DFT results

1T-TiSe2 (P-3m1), sheet, 1 layer by DFT (LDA) (remark: doubtful: it includes the strain energy of another functional's geometry) => formation energy from the elements -1.07 eV/atom
NbCoPb (F-43m) by r²SCAN+rVV10 (remark: doubtful: it includes the strain energy of another functional's geometry) => formation energy from the elements 0.03 eV/atom